Simulation summary

DFT-PBE run on gamma-lithium aluminate(0 0 1) surface, 6.3 Å thick finished: electron affinity = 2.49 eV
PBEsol+D3(BJ) run on BiSb3O2S4, sheet (remark: doubtful) finished: electron affinity = 3.67 eV
PBE+D3(BJ) run on GaAl2As3 (I-4m2), (100) surface, 6.0 Å film finished: electron affinity = 4.86 eV
vdW-DF-C09 run on YBi2SbS6 (Cm), sheet, 1 layer (remark: doubtful) finished: electron affinity = 4.84 eV
SCAN run on PbSe (lead selenide), (001) film, approximately 9 Å thick finished: electron affinity = 3.65 eV
PBE+D3(BJ) run on SnBiSbSe4, sheet (remark: doubtful) finished: electron affinity = 4.99 eV
PW91 run on BeZnO2(11-20) surface (P3m1), 7.4 Å thick finished: electron affinity = 3.34 eV
DFT-PBEsol run on ScInN2(1 1 0) surface (P4/mmm), 11.4 Å thick finished: electron affinity = 3.78 eV